Relaxed structures from a DFT study of one Sr atom on free-standing monolayer 1T-TiS2 with one S vacancy in the upper face

They can include metastable forms and reference structures, such as a clean host or a free molecule. Learned potentials proposed many of the starting structures, and made any amorphous part.

A slab (S31SrTi16, net moment 2 μB), relaxed in r2SCAN+rVV10:
48
Lattice="13.645 0 0 -6.8225 11.8169 0 0 0 17" pbc="T T F"
S 3.667 2.117 6.682
S 9.979 2.117 6.68
S 6.822 7.583 6.682
S -0.003 1.936 6.751
S -5.148 10.85 6.753
S 5.144 10.851 6.751
S 6.823 2.017 6.935
S -1.744 4.945 6.87
S 1.741 4.944 6.872
S 5.157 4.9 6.934
S 8.487 4.9 6.936
S -3.412 7.838 6.875
S 3.412 7.837 6.872
S -0.004 7.88 6.885
S -1.671 10.853 6.874
S 1.668 10.855 6.87
Ti 2.013 1.166 7.776
Ti 11.626 1.165 7.781
Ti 6.819 9.491 7.776
Ti -0.005 3.983 8.166
Ti -3.377 9.827 8.176
Ti 3.37 9.829 8.166
Ti 5.212 0.992 8.342
Ti 8.43 0.99 8.338
Ti 3.465 4.021 8.338
Ti 10.181 4.021 8.337
Ti 5.073 6.806 8.338
Ti 8.57 6.806 8.342
Ti -1.693 6.905 8.307
Ti 1.683 6.906 8.298
Ti -0.004 9.831 8.307
Ti 6.828 3.936 8.46
S 3.191 0.042 9.545
S 10.445 0.039 9.545
S 1.627 2.748 9.541
S 12.011 2.751 9.545
S 5.256 9.033 9.542
S 8.382 9.033 9.545
S -0.003 5.845 9.682
S -1.767 8.898 9.689
S 1.759 8.897 9.682
S 5.083 2.939 9.778
S 8.554 2.939 9.781
S -3.377 5.932 9.772
S 3.368 5.934 9.763
S 6.819 5.945 9.778
S -0.003 11.775 9.772
Sr -6.812 11.81 10.32

A slab (S31SrTi16, net moment 1 μB), relaxed in r2SCAN+rVV10:
48
Lattice="13.645 0 0 -6.8225 11.8169 0 0 0 17" pbc="T T F"
Sr 11.991 0.959 6.117
S 10.125 2.037 7.94
S 3.556 2.054 7.867
S 6.826 7.718 7.867
S 6.843 1.983 7.984
S -1.686 4.917 8.01
S 1.701 4.938 8.016
S 5.142 4.914 7.989
S 8.531 4.907 7.984
S -3.395 7.861 7.963
S 0.011 7.877 7.97
S 3.402 7.883 8.016
S -1.678 10.834 7.963
S 1.725 10.826 8.01
S -5.179 10.873 8.021
S -0.032 1.93 8.144
S 5.139 10.888 8.145
Ti 2.038 1.139 9.196
Ti 6.86 9.49 9.196
Ti 5.247 0.988 9.419
Ti 3.474 4.028 9.439
Ti 5.075 6.802 9.439
Ti 8.595 6.788 9.418
Ti -1.702 6.934 9.379
Ti 1.697 6.903 9.405
Ti -0.03 9.832 9.379
Ti -3.406 9.85 9.351
Ti 8.436 0.951 9.471
Ti 11.619 1.175 9.455
Ti 6.85 3.929 9.467
Ti 0.021 4.035 9.482
Ti 10.222 4.044 9.47
Ti 3.343 9.79 9.482
S 3.373 0.026 10.743
S 8.492 8.89 10.743
S 1.714 2.875 10.761
S 5.127 2.952 10.83
S 8.521 2.963 10.843
S -0.013 5.945 10.846
S 6.834 5.908 10.83
S -1.739 8.887 10.793
S 1.672 8.864 10.847
S 5.194 8.902 10.761
S 10.217 0.001 10.883
S -1.71 2.977 10.883
S 3.381 5.931 10.87
S -3.382 5.968 10.875
S -0.033 11.77 10.875

A slab (S31SrTi16, net moment 1 μB), relaxed in r2SCAN+rVV10:
48
Lattice="13.645 0 0 -6.8225 11.8169 0 0 0 17" pbc="T T F"
Sr 3.401 11.667 6.143
S 3.549 2.041 7.84
S 10.108 2.076 7.828
S 6.831 7.715 7.825
S 6.825 1.972 7.943
S 5.137 4.909 7.931
S 8.517 4.915 7.925
S -0.012 1.905 8.046
S -1.687 4.933 7.958
S 1.706 4.942 7.967
S -3.394 7.866 7.959
S -0.005 7.881 7.98
S 3.396 7.897 7.978
S -1.692 10.81 7.983
S 1.645 10.781 8.003
S -5.169 10.857 8.014
S 5.188 10.874 8.067
Ti 2.002 1.156 9.16
Ti 11.666 1.206 9.246
Ti 6.876 9.481 9.162
Ti 5.223 0.986 9.407
Ti 8.426 0.994 9.442
Ti 0.016 3.935 9.389
Ti 6.835 3.94 9.413
Ti 3.469 4.029 9.389
Ti 10.217 4.049 9.388
Ti 5.077 6.797 9.382
Ti 8.602 6.786 9.372
Ti -1.701 6.885 9.364
Ti 1.67 6.867 9.39
Ti -3.44 9.86 9.366
Ti -0.1 9.794 9.454
Ti 3.399 9.771 9.49
S 3.349 0.039 10.734
S 1.722 2.891 10.734
S 5.204 8.89 10.738
S 8.477 8.863 10.736
S 10.275 0.039 10.754
S 11.921 2.944 10.778
S 5.125 2.962 10.792
S 8.521 2.971 10.791
S -3.395 5.935 10.84
S -0.009 5.897 10.801
S 3.385 5.924 10.824
S 6.823 5.9 10.782
S -1.764 8.858 10.82
S 1.699 8.863 10.825
S -0.017 11.783 10.857

A slab (S31SrTi16, net moment 1 μB), relaxed in r2SCAN+rVV10:
48
Lattice="13.645 0 0 -6.8225 11.8169 0 0 0 17" pbc="T T F"
Sr 13.637 0.005 6.142
S 3.552 2.048 7.855
S 10.097 2.049 7.853
S 6.824 7.717 7.855
S -0.002 1.975 8.034
S 6.824 1.986 7.963
S -1.699 4.945 7.975
S 1.702 4.942 7.98
S 5.135 4.913 7.962
S 8.514 4.914 7.963
S -3.392 7.873 7.987
S 0 7.878 7.971
S 3.393 7.871 7.979
S -5.121 10.834 8.037
S -1.692 10.818 7.986
S 1.691 10.816 7.975
S 5.111 10.831 8.034
Ti 2.028 1.175 9.212
Ti 11.617 1.172 9.208
Ti 6.818 9.473 9.211
Ti 5.226 0.983 9.424
Ti 8.424 0.976 9.416
Ti 6.837 3.93 9.444
Ti -0.002 4.042 9.429
Ti 3.464 4.036 9.415
Ti 10.19 4.033 9.416
Ti 5.058 6.798 9.415
Ti 8.584 6.799 9.424
Ti -1.701 6.894 9.379
Ti 1.691 6.902 9.367
Ti -3.322 9.797 9.44
Ti 0.002 9.844 9.379
Ti 3.322 9.798 9.429
S 3.353 0.03 10.75
S 1.698 2.9 10.745
S 5.16 8.896 10.745
S 8.473 8.899 10.749
S 10.276 0.032 10.75
S 11.932 2.902 10.751
S 5.117 2.959 10.814
S 8.517 2.96 10.82
S -0.01 5.922 10.828
S 3.371 5.931 10.846
S 6.818 5.906 10.814
S -1.707 8.864 10.833
S 1.689 8.865 10.828
S -3.384 5.93 10.858
S -0.005 11.783 10.858

A slab (S31SrTi16, net moment 2 μB), relaxed in r2SCAN+rVV10:
48
Lattice="13.645 0 0 -6.8225 11.8169 0 0 0 17" pbc="T T F"
S 9.985 2.087 6.589
S 3.674 2.15 6.636
S 0.017 1.909 6.746
S 6.834 2.022 6.847
S 8.472 4.881 6.827
S -1.721 4.996 6.815
S 1.73 5.012 6.836
S -0.018 7.92 6.93
S 1.665 10.825 6.923
S 5.19 5.013 6.983
S 3.448 7.921 7.008
S -1.704 10.848 6.96
S -3.489 7.945 7.057
S -5.191 10.848 7.141
S 5.178 10.81 7.058
S 6.877 8.082 7.697
Ti 2.063 1.202 7.817
Ti 11.606 1.165 7.769
Ti -0.005 3.954 8.092
Ti 10.252 3.932 8.223
Ti 8.422 1.035 8.299
Ti 5.247 1.085 8.331
Ti 3.418 4.04 8.273
Ti 8.686 6.593 8.271
Ti -1.731 6.932 8.339
Ti 1.595 6.938 8.347
Ti 3.368 10.003 8.282
Ti 6.834 3.892 8.393
Ti 4.877 6.813 8.424
Ti -0.02 9.862 8.42
Ti -3.377 10.061 8.375
S 1.648 2.832 9.501
S 12.013 2.782 9.488
S 10.354 0.14 9.617
S 3.339 0.224 9.653
S 8.592 2.933 9.715
S 5.082 2.982 9.743
S -0.016 5.821 9.678
Sr 6.751 11.33 9.714
S 6.835 0.029 9.769
S -3.325 5.827 9.754
S 3.291 5.851 9.825
S -1.715 8.882 9.772
S 1.677 8.884 9.752
S 6.904 5.764 9.971
Ti 6.911 8.036 9.968
S 4.857 8.91 10.173
S -4.92 9.223 10.411
